| compound | space group | method | result |
|---|---|---|---|
| Fe2VO5 | Cmc21 | r2SCAN+U | density 4.48 g/cm³; energy above competing phases 44 meV/atom |
| CsBe2As2 (cesium beryllium arsenide) | I4/mmm | r2SCAN+rVV10 | formation energy -0.42 eV/atom |